DFT results

orthorhombic WZr3Se8 in #25 was studied in PBE (remark: doubtful: it includes the strain energy of another functional's geometry), where its formation energy equals -0.99 eV/atom.
Within r2SCAN, monoclinic TiGeSi in #15 (remark: doubtful: it includes the strain energy of another functional's geometry) is found to have a formation energy of -0.44 eV/atom.
alpha-tin monoxide was studied in PBE+D3(BJ), where its formation energy equals -1.37 eV/atom. In the lab, it shows a formation enthalpy of -67.7 kcal/mol (291 K).
Ba2Ca2Hf3TiO12 in P-4 was studied in LDA, where its formation energy equals -3.69 eV/atom.